First-principles data

Compound; Space group; Case; Theory; Remark; ²⁹Si isotropic hf coupling (Axx + Ayy + Azz)/3 [MHz]; Axial component b of the ²⁹Si hyperfine tensor (A∥ = a + 2b) [MHz]
diamond cubic Si; Fd-3m; Re on Si's site, charge 0, spin 1/2, about D2d symmetry, nucleus: Si with 3 Si at 2.36 to 2.37 Å and 1 Re at 2.37 Å, 2.37 Å from the atom with the most spin, mean of 4 alike; PBEsol on HSE06 geometries; "another electronic state than HSE06's; not a gapped ground state in this method; the isotropic part lacks core polarization"; 0.33; 0.15